DFT results

At the DFT-r2SCAN level, In5Ga2P4As3 (space group Cm) shows a lattice constant a of 18.07 Å, a lattice constant b of 4.140 Å and a lattice constant c of 10.16 Å.
At the DFT-r2SCAN level, a substitutional hafnium impurity at the copper site in stannite-type Cu2HgGeS4 (on 1 of 8 sublattice sites) shows a lattice constant a of 5.523 Å, a lattice constant c of 10.95 Å, a mean distance from the doped site to its 4 nearest neighbours of 2.416 Å and a change in volume per atom of 4.809 %.